Simulation summary

According to harmonic transition-state theory on RPBE//rev-vdW-DF2, the reaction IrO2* → IrO* + O* on Ir(211) has a log10 of the forward rate constant in s⁻¹ at 200 °C of 12.0, a log10 of the forward rate constant in s⁻¹ at 300 °C of 12.2, a log10 of the forward rate constant in s⁻¹ at 400 °C of 12.4 and a log₁₀(k_−1/s⁻¹), reverse step, per site with θ = 1 for each reacting adsorbate, T = 300 °C of 1.2.
At the harmonic transition-state theory on RPBE//rev-vdW-DF2 level, the reaction AlCl* + H* → Al* + HCl* on Ru(0001) (remark: no saddle was found on the path) shows a log10 of the forward reaction rate per site in s⁻¹ at unit coverages and 200 °C of -11.7, a log10 of the forward reaction rate per site in s⁻¹ at unit coverages and 300 °C of -7.1, a log10 of the forward reaction rate per site in s⁻¹ at unit coverages and 400 °C of -3.9 and a log₁₀(k_−1/s⁻¹), reverse step, per site with θ = 1 for each reacting adsorbate, T = 300 °C of 13.1.
According to harmonic transition-state theory on optB88-vdW//rev-vdW-DF2, *SiHF$_3$ → *SiHF$_2$ + *F on t-MoSi$_2$(112) (tetragonal phase, Si-terminated) (remark: the same calculation in rev-vdW-DF2 missed its lab check on barriers) has a log10 of the forward rate constant in s⁻¹ at 200 °C of 2.8, a log10 of the forward rate constant in s⁻¹ at 300 °C of 4.3, a log10 of the forward rate constant in s⁻¹ at 400 °C of 5.4, a log₁₀(k_−1/s⁻¹), reverse step, per site with θ = 1 for each reacting adsorbate, T = 300 °C of -2.2 and a log10 of the reactive sticking probability at 300 °C of -8.5.
According to harmonic transition-state theory on RPBE//rev-vdW-DF2, the reaction SiCH3* → CH3* + Si* on Si-terminated PtSi(011) (axes b < a < c) has a log10 of the forward rate constant in s⁻¹ at 200 °C of -2.0, a log10 of the forward rate constant in s⁻¹ at 300 °C of 0.6, a log10 of the forward rate constant in s⁻¹ at 400 °C of 2.5 and a log₁₀(k_−1/s⁻¹), reverse step, per site with θ = 1 for each reacting adsorbate, T = 300 °C of -3.1.
At the harmonic transition-state theory on RPBE//rev-vdW-DF2 level, W(N(CH$_3$)$_2$)* → W* + N(CH$_3$)$_2$* on W(110) shows a log10 of the forward rate constant in s⁻¹ at 200 °C of 7.3, a log10 of the forward rate constant in s⁻¹ at 300 °C of 8.3, a log10 of the forward rate constant in s⁻¹ at 400 °C of 9.0 and a log₁₀(k_−1/s⁻¹), reverse step, per site with θ = 1 for each reacting adsorbate, T = 300 °C of 7.5.
At the harmonic transition-state theory on optB88-vdW//rev-vdW-DF2 level, the splitting of the adsorbed amidinate complex Ni(CH$_3$NC(CH$_3$)NCH$_2$)(Me-amd) into Ni(Me-amd) and CH$_3$NC(CH$_3$)NCH$_2$ adsorbates on NiSi(111) terminated by nickel and silicon (Me-amd: N,N'-dimethylacetamidinate) (remark: the same calculation in rev-vdW-DF2 missed its lab check on barriers; the barrier may be far too high, as the path may not begin at the reactant's lowest pose) shows a log10 of the forward rate constant in s⁻¹ at 200 °C of 3.6, a log10 of the forward rate constant in s⁻¹ at 300 °C of 5.4, a log10 of the forward rate constant in s⁻¹ at 400 °C of 6.7 and a log₁₀(k_−1/s⁻¹), reverse step, per site with θ = 1 for each reacting adsorbate, T = 300 °C of 3.0.
At the harmonic transition-state theory on optB88-vdW//rev-vdW-DF2 level, Al(CH$_3$)$_3$I* → Al(CH$_3$)$_3$* + I* on Cu(111) (remark: the same calculation in rev-vdW-DF2 missed its lab check on barriers; an adsorbate has partly split; only an estimate, as no saddle converged) shows a log10 of the forward rate constant in s⁻¹ at 200 °C of 11.7, a log10 of the forward rate constant in s⁻¹ at 300 °C of 11.9 and a log10 of the forward rate constant in s⁻¹ at 400 °C of 12.0.
According to harmonic transition-state theory on rev-vdW-DF2, the splitting of W(C$_6$H$_6$)$_2$* into W(C$_6$H$_6$)* and C$_6$H$_6$* on the tetragonal WSi$_2$(112) surface with silicon as the outermost layer (remark: this method missed its lab check on barriers; the path may rise further; the barrier may be far too high, as the path may not begin at the reactant's lowest pose; only an estimate, as no saddle converged) has a log10 of the forward rate constant in s⁻¹ at 200 °C of -8.2, a log10 of the forward rate constant in s⁻¹ at 300 °C of -4.4, a log10 of the forward rate constant in s⁻¹ at 400 °C of -1.7, a log₁₀(k_−1/s⁻¹), reverse step, per site with θ = 1 for each reacting adsorbate, T = 300 °C of -35.0 and a log10 of the reactive sticking probability at 300 °C of -11.3.